Simulation summary

A Br dopant on a Te site in tetragonal Al8Bi2Mg4Te13 (I-4) was studied in the study of a defect in HSE06 (with r²SCAN+rVV10's lattice and size correction), where its Br's donor level below the conduction-band bottom, by HSE06 equals 0.76 eV, its defect's acceptor level by HSE06, above the valence-band top equals 1.78 eV and its defect's deepest level by HSE06, from the nearer band edge equals 0.76 eV.